According to HSE06 on r2SCAN geometries, a Ga atom (bonded to 4 O; 2.41 Å from the defect) at interstitial H (charge -1; as a hydroxyl; nearest metals Ga at 2.3 Å, In at 2.4 Å, Ga at 2.4 Å, Ga at 2.6 Å and In at 3.0 Å) in InGaZnO₄ with an amorphous structure (remark: such values missed their lab check; a learned potential made the glass; metals trap two of the electrons, and in HSE06 such forms are almost never as stable as charge +1; includes a lasting rearrangement of the glass) has a nuclear quadrupole coupling constant C_Q of ⁷¹Ga of 19.3 MHz.